Simulation summary

SrCa4O5 (C2/m, #12), biaxially strained by -0.8% in the (001) plane
functional: r2SCAN
low-frequency dielectric constant: 15.0

Ca4H6BrCl (C2/m)
functional: PBEsol
remark: doubtful: it relaxed to a cell whose proportions differ from the given one's by over 8%
low-frequency dielectric constant: 13.8